- Sn2Ag2Ba (100) surface (#139), 9.6 Å thin film: r²SCAN+SOC density of states within about 0.2 eV of the Fermi level 0.413 states/eV per atom
- HfV3In2C2 (P3m1), Ti substituting for V (site 3 of 3), 1 in 12: DFT (r2SCAN) substitution energy -0.86 eV
- Cr5Ta3N4 (#99), Mo dopant on a Cr site (site 5 of 5), with 20% molybdenum: DFT (LDA) (remark: doubtful) density of states within about 0.4 eV of the Fermi level 0.442 states/eV per atom, spin polarisation near the Fermi level 14.37 %, net spin moment of the cell 1.492 μB, largest spin moment on one atom 1.763 μB
- TcCs2Br6 (#225): DFT (r2SCAN) density of states within about 0.2 eV of the Fermi level 1.525 states/eV per atom
- Ni4Zr3Si2 (10-10) surface (#189), 5.4 Å thin film: hybrid DFT (HSE06) computed band gap 0.00 eV
- Ba2CuWO6 (I4/mmm), neutral F interstitial, 30-atom cell: hybrid DFT (HSE06) (remark: doubtful) computed widest gap near the Fermi level 1.909 eV
- TcRb2Br2I4 (110) surface (#12), 12.3 Å thin film: rVV10 (remark: doubtful: it includes the strain energy of another functional's geometry) surface energy 0.19 J/m2
- Co2TaB4 (001) surface (#71), 6.2 Å thin film: DFT-PBEsol density of states within about 0.2 eV of the Fermi level 0.669 states/eV per atom
- Ta3Ba2NaO9 (#164), neutral B at an interstitial site, 30-atom host supercell, chemical potentials taken from the elemental phases: rev-vdW-DF2 (remark: doubtful: it includes the strain energy of another functional's geometry) defect formation energy 4.01 eV
- Tl2ZrBr6, (001) film, about 12 Å thick (on the ordered crystal's own axes), with Cl for the outermost Br: TM electron affinity 3.96 eV
- WNb2, film with its surfaces parallel to the (001) planes, approximately 10 Å thick, with Si on the outermost Nb sites: DFT (r2SCAN) density of states within about 0.2 eV of the Fermi level 0.651 states/eV per atom
- PdNb2S4 (#2): DFT (r2SCAN) lattice constant a 3.408 Å, lattice constant b 6.151 Å, lattice constant c 6.705 Å, density 5.631 g/cm³, mean distance to the nearest neighbour 2.460 Å, mean distance from Pd to its 6 nearest neighbours 2.560 Å
- Sn2Ir (311) surface (#225), 7.7 Å thin film: PET-OMat-S (machine-learned potential) surface energy 0.97 J/m2
- spinel Ni2GeO4, Be dopant on a Ni site, substitution level 1/8: PBEsol+DMFT largest lasting moment of a d shell in the paramagnet 1.876 μB, largest instantaneous moment of a d shell 1.909 μB
- Cr3Si-type PtTi3, vanadium dopant on a Pt site, substitution level 1/8: r²SCAN+SOC density of states within about 0.4 eV of the Fermi level 1.231 states/eV per atom
- Pd8PtAs2 (#12): DFT-PBEsol lowest optical phonon at the zone centre (negative if imaginary) 67.37 cm⁻¹
- orthorhombic RuB2, Sb dopant on a Ru site, with 25% antimony: DFT (LDA) density of states within about 0.4 eV of the Fermi level 0.347 states/eV per atom
- FeMn4Ta5 (110) surface (#123), 8.6 Å thin film: HISS (remark: doubtful) work function 4.69 eV
- In2SrN2 (#194), neutral missing Sr atom, simulation box of 40 atoms: DFT (r2SCAN) mean outward shift of the defect site's first shell of neighbours 0.119 Å, largest shift of a host atom 0.128 Å
- InTa4C3 (#194): r²SCAN-L density of states within about 0.4 eV of the Fermi level 0.287 states/eV per atom
- GaLiSi2O6 clinopyroxene (#15), Sb dopant on a Si site, substitution level 1/8: SOGGA net spin moment of the cell 1 μB, largest spin moment on one atom 0.219 μB
- ZnCd7Se5Te3 (#156), Bi dopant on a Se site (site 3 of 5), substitution level 1/15: DFT-PBEsol substitution energy 2.34 eV
- AlCo2Zr2 (#71): DFT-PBEsol volume 15.5 Å³/atom
- Al3InZn2O8 (#166), neutral Zn-on-Al antisite, simulation box of 28 atoms: r²SCAN+D4 net spin moment of the cell 1 μB, largest spin moment on one atom 0.151 μB
- Zn6S5Se (R3): hybrid DFT (HSE06) computed band gap 3.15 eV
- BaSI (010) surface (#12), 12.7 Å thin film: DFT (r2SCAN) electron affinity 2.78 eV
- IrSr2N2 (001) surface (#139), 18.6 Å thin film: HSEsol work function 1.43 eV
- GaCs6BAs4 (#5): PET-OMat-S (machine-learned potential) (remark: doubtful: it relaxed to a cell whose proportions differ from the given one's by over 8%) energy of formation -0.40 eV/atom
- VRh7 (Fm-3m), neutral V vacancy, 32-atom cell, Rh-rich: hybrid DFT (HSE06) (remark: doubtful: it includes the strain energy of another functional's geometry) defect formation energy 0.62 eV
- V4TiZrGe4 (#83): AM05 (remark: doubtful: it includes the strain energy of another functional's geometry) energy of mixing from TiV2Ge2 and ZrV2Ge2 in the P4/mbm structure 6.911 meV/atom
- Rh5ScMg4 (110) surface (#123), 4.4 Å thin film: DFT-PBEsol surface energy 1.65 J/m2
- B1 YSb (001) surface, 12.2 Å thin film: DFT (r2SCAN) surface energy 0.59 J/m2